{"compound": "Al(N(CH3)2)(dmap) adsorbed on Al/Cu-terminated θ-CuAl2(101)", "system": "dmap: 1-dimethylamino-2-propoxide", "method": "RPBE//rev-vdW-DF2", "remark": "the same calculation in rev-vdW-DF2 missed its lab check", "formation energy (against Al(s), CH4(g), H2O(g), NH3(g) and H2(g)) [eV]": 6.26}
{"compound": "interstitial B near the interface of amorphous Al2O3 on amorphous InGa3Zn2O8", "system": "1.4 Å into the amorphous InGa3Zn2O8 from interface 2, bonded to 4 O at charge +3, bonded to 1 Ga + 2 O at charge +1, Fermi level at the VBM of amorphous InGa3Zn2O8, against α-rhombohedral B", "method": "HISS", "remark": "one site in one model; includes a wider rearrangement of the stack; the defect moves or rebonds away from this site; not checked against measurements", "formation energy (charge +1) [eV]": -4.41}
{"compound": "SiH2I adsorbed on Si-terminated NbSi2(10-12) precovered with 7.8 CH3 per nm²", "system": "1.53 nm² cell", "method": "rev-vdW-DF2", "remark": "this method missed its lab check on clean surfaces; the surface itself rearranges; an adsorbed state may be short-lived; may include a further rebuilding of the surface", "formation energy (against SiH4(g), HI(g) and H2(g)) [eV]": -1.00}
{"compound": "CH3C(CH)O on the Al-terminated (100) surface of NiAl", "method": "optB88-vdW//rev-vdW-DF2", "remark": "the same calculation in rev-vdW-DF2 missed its lab check", "formation energy (against CH4(g), H2O(g) and H2(g)) [eV]": 0.75}
{"compound": "near-interface C_Si in SiO2/4H-SiC (polar faces)", "system": "1.7 Å into the amorphous SiO2 from interface 1, the Si face, (0001), of 4H-SiC against SiO2, at a site bonded to 4 O, Fermi level at the VBM of 4H-SiC, against graphite and Si", "method": "HSE06 hybrid DFT", "remark": "one site in one model; not checked against measurements", "formation energy (charge 0) [eV]": 5.79}
{"compound": "self-trapped holes (a peroxide at charge +2) in amorphous Ga-Zn oxide (Ga:Zn = 1:5)", "system": "on atoms within a few Å of an O at the valence-band top, original O–Zn bond lengths 1.90, 1.98, 1.98, 2.01 Å, EF at the conduction band bottom, relative to the defect-free film", "method": "DD-PBE0", "remark": "a learned potential made the glass; not checked against measurements, and a related check on crystals missed; one site in one model", "formation energy (charge +2) [eV]": 4.39}
{"compound": "near-interfacial O_i defect in an a-ZrO2/a-Al2O3 stack", "system": "0.2 Å into the amorphous Al2O3 from interface 2, bonded to 1 Al + 1 O + 2 Zr at charge 0, bonded to 2 Al + 1 Zr at charge -2, Fermi level at the VBM of amorphous ZrO2, against O2 molecules", "method": "r2SCAN meta-GGA", "remark": "one site in one model; not checked against measurements", "formation energy (charge 0) [eV]": 0.61, "formation energy (charge -1) [eV]": 2.05}
{"compound": "Zn replacing Al near the interface of an amorphous Al2O3 layer on amorphous In3GaZn2O8", "system": "4.8 Å into the amorphous Al2O3 from interface 2, at a site bonded to 5 O, Fermi level at the VBM of amorphous In3GaZn2O8, against hcp Zn and fcc Al", "method": "HISS", "remark": "one site in one model; a hybrid's energy for a metal is a doubtful reference; not checked against measurements", "formation energy (charge -1) [eV]": 7.42}
{"compound": "SiHI2/IrSi(011) (b < a < c setting, Si-terminated) with 7.6 Si/nm² preadsorbed", "system": "in-plane cell area 1.57 nm²", "method": "RPBE//rev-vdW-DF2", "remark": "the same calculation in rev-vdW-DF2 missed its lab check on clean surfaces", "formation energy (against HI(g), SiH4(g) and H2(g)) [eV]": -2.21}
{"compound": "interstitial H atom near the interface of a Si2N2O layer on Si(001)", "system": "2.7 Å into the Si from interface 1, bonded to 1 N at charge +1, bonded to 1 Si at charge -1, Fermi level at the VBM of Si, against H2 molecules", "method": "HISS", "remark": "one site in one model; not checked against measurements", "formation energy (charge 0) [eV]": 1.46, "formation energy (charge -1) [eV]": 2.43}
{"compound": "O2 interstitial in amorphous In-Ga oxide with a cation ratio of In:Ga = 3:1", "system": "relative to O2 in the gas phase, Fermi level at the CBM, averaged over positions next to voids", "method": "DD-PBE0", "remark": "a learned potential made the glass; not checked against measurements, and a related check on crystals missed; without dispersion", "formation energy (charge 0) [eV]": 1.49, "formation energy (charge -1) [eV]": 0.59, "formation energy (charge -2) [eV]": 0.13}
{"compound": "CH2C(O)CHC(CH2)O(ads) on Ir(100)", "method": "r²SCAN+rVV10//rev-vdW-DF2", "remark": "the same calculation in rev-vdW-DF2 missed its lab check", "formation energy (against CH4(g), H2O(g) and H2(g)) [eV]": 4.05}